Calculated properties

Calculations on the reaction Ru(dmpd)2* + O* → Ru(CH3C(CH)CHC(CH2)CH3)(dmpd)* + OH* on Ru(0001) (dmpd: 2,4-dimethylpentadienyl) with harmonic transition-state theory on RPBE//rev-vdW-DF2 (remark: a lower path, on which other bonds change too, may exist; the barrier may be far too high, as the path may not begin at the reactant's lowest pose) yield a lg(kf/s⁻¹) at 300 °C, site-normalised, unit coverages of 0.2.